crystal  case  theory  remark  adsorption energy E_ads of the reactant (negative = exothermic) [eV]  reaction energy after byproduct desorption, relative to the separated reactants [eV]  energy of reaction ΔE_r at the most favourable site studied (reactants and products both separated) [eV]  reaction energy ΔE_r before product desorption, referenced to the separated reactants [eV]  desorption energy of the gaseous byproduct [eV]
α-cristobalite SiO₂(101) at a hydroxyl coverage of 4.9 nm⁻² (one OH per silanol Si)  reaction O-SiCl3* + H2O2 → O-SiCl2(OOH)* + HCl (co-reactant's ligand exchange; following O-H* + SiCl4 → O-SiCl3* + HCl; the grafted Si is bonded to one O of the surface), 1.63 nm² cell  HSE06-D3(BJ)//r²SCAN+rVV10  not checked against measurements  -0.61  0.04  -0.23  -0.45  0.49